First-principles data

| Crystal | Symmetry | Case | Method | Remark | Surface energy per unit area [J/m²] |
|---|---|---|---|---|---|
| L12 Fe3Ge(311) surface | - | 4.3 Å film | DFT (PBEsol) | doubtful: the cells may differ in a second way, such as a distortion that only some of them made, so their differences needn't come from the stated change | 2.12 |
| orthorhombic K3F2Br(100) surface | Immm | 4.3 Å film | HSE06 hybrid DFT | - | 0.24 |
| Ta4W3Mo4 | C2/m | (110) surface, 8.9 Å film | r2SCAN+SOC | doubtful: it includes the strain energy of another functional's geometry | 3.21 |
| ZrNbW2N4 | P-6m2 | (11-20) surface, 5.9 Å film | r2SCAN+SOC | doubtful: it includes the strain energy of another functional's geometry | 2.09 |
| BaCaPb | Pnma | (001) surface, 9.6 Å film | HSE06 hybrid DFT | doubtful: it includes the strain energy of another functional's geometry | 0.53 |
| monoclinic IrBiP(110) surface | P21/c | 8.6 Å film | vdW-DF3-opt1 | doubtful: it includes the strain energy of another functional's geometry | 1.44 |
| monoclinic Sr8RhAu2(110) surface | C2/m | 7.6 Å film | DFT (PBEsol) | - | 0.49 |
| monoclinic MgTi5N6(010) surface | C2/m | 4.5 Å film | DFT (PBEsol) | - | 3.60 |
| trigonal BaTlAs(11-20) surface | P3m1 | 11.5 Å film | PET-OMat-S (machine-learned potential) | - | 0.38 |
| orthorhombic Ni2AgSn(100) surface | Ama2 | 6.6 Å film | r2SCAN+SOC | doubtful: it includes the strain energy of another functional's geometry | 1.01 |
| AgSn | I4/m | (100) surface, 10.6 Å film | r2SCAN meta-GGA | - | 0.57 |
| monoclinic Ag4ZnIn2(001) surface | C2/m | 14.6 Å film | r2SCAN+SOC | doubtful: it includes the strain energy of another functional's geometry | 0.61 |
| Ba5Ga | P4/mmm | (110) surface, 11.7 Å film | r2SCAN+SOC | doubtful: it includes the strain energy of another functional's geometry | 0.35 |
| trigonal Ti6NO(10-11) surface | P-31c | 8.0 Å film | r2SCAN+D3(BJ) | doubtful: it includes the strain energy of another functional's geometry | 2.82 |
| layered perovskite Sr2RuO4 | I4/mmm | (100) surface, 9.6 Å film | HISS+SOC | doubtful: it includes the strain energy of another functional's geometry | 1.18 |
| rhombohedral GaGeSb(11-20) surface | R-3m | 8.4 Å film | SevenNet-l3i5 (machine-learned potential) | - | 0.51 |
| cubic MgZrRhIn(110) surface | F-43m | 7.0 Å film | r2SCAN+SOC | - | 1.44 |
| monoclinic CsVS2(100) surface | C2/c | 10.2 Å film | r2SCAN meta-GGA | - | 0.26 |
| orthorhombic In4GaP4Sb(100) surface | Imm2 | 4.2 Å film | HSE06 hybrid DFT | doubtful: it includes the strain energy of another functional's geometry | 0.47 |
| FeCoPtNi | I-4m2 | (100) surface, 3.7 Å film | PET-OMat-S (machine-learned potential) | - | 2.25 |
| orthorhombic Yb3Co(100) surface | Pnma | 10.7 Å film | HSE06 hybrid DFT | doubtful: it includes the strain energy of another functional's geometry | 0.74 |
| tetragonal CuInSn2(110) surface | P4/mmm | 4.5 Å film | DFT (PBEsol) | - | 0.54 |
| hexagonal Zr3Ti3GeSi2(10-10) surface | P-62m | 18.2 Å film | WC | doubtful: it includes the strain energy of another functional's geometry | 2.59 |
| tetragonal Ta2W2VC5(110) surface | I4/mmm | 4.4 Å film | DFT (PBEsol) | - | 1.66 |
| monoclinic La5Ir2(001) surface | C2/c | 3.6 Å film | optB88-vdW | doubtful: it includes the strain energy of another functional's geometry | 1.23 |
| hexagonal Hf4GaGeC2(11-20) surface | P-6m2 | 8.2 Å film | DFT (PBEsol) | - | 2.45 |
| trigonal TaNbCN(11-20) surface | P3m1 | 8.9 Å film | r2SCAN meta-GGA | - | 2.84 |
| tetragonal SrMgPd2Ga(100) surface | I-4m2 | 8.4 Å film | mBEEF | doubtful: it includes the strain energy of another functional's geometry | 0.90 |
| Sc3HfSn2C2 | P3m1 | (11-20) surface, 6.7 Å film | HISS | doubtful: it includes the strain energy of another functional's geometry | 1.80 |
| tetragonal CrRh(110) surface | P4/mmm | 9.2 Å film | DFT (PBEsol) | doubtful: the reference from which the result counts may be unsound | 2.83 |
| MnRhSb | F-43m | (110) surface, 4.2 Å film | DFT (PBEsol) | - | 1.38 |
| beta-Mn-type Mo3Al2C(001) surface | - | 5.1 Å film | DFT (PBEsol) | - | 2.77 |